First-principles data

| formula | case | functional | remark | core-level W 4f7/2 binding energy (from the Fermi level, calibrated to one measured line) [eV] | core-level W 4f7/2 binding-energy shift (relative to the substrate's own line) [eV] |
|---|---|---|---|---|---|
| bare W(110) surface | surface W atom (bonded to H and 10 W, and to N of the adsorbate; 0.2 Å above the adsorbate-free surface's top heavy atom) beside reacted Ti(NMe2)4 (split into C8H23N4Ti (on W) and H (on W)), coverage 0.88 per nm² | RPBE ΔSCF on r2SCAN+rVV10 geometries | its lab check passed, but had no case like this; other products may be lower | 31.39 | 0.00 |